DFT results

Q: What does MACE-MPA-0 (machine-learned potential) give for B3 N1 P2 (Cmc2_1, No. 36)?
A: The volume per atom is 10 Å³/atom.

Task: estimate the PBE result for a v_{Mo}[0] center in Mo1 N2 Ta1 (P-3m1, No. 164) (supercell size: 36 atoms, reference: pure elements).
Answer: formation energy E_f 0.8 eV